[r²SCAN+rVV10] a-GeSe, reaction Ge-Ge + HCl → Ge-Cl + H-Ge of one molecule with one Ge-Ge bond, pre-reaction complex at a typical Ge–Ge site, d = 2.47 Å, attacked Ge coordinated by 2 Se and 2 Ge, leaving Ge by 2 Se and 2 Ge making 91°, 102° and 151° with the bond (remark: a learned potential made the glass): separation between the attacked Ge and the departing Ge = 2.46 Å, distance between the attacked Ge and the Cl of the molecule = 5.17 Å, internuclear distance r from the transferred H to the Cl of the attacking molecule = 1.30 Å, distance between the leaving Ge and the transferred H = 4.24 Å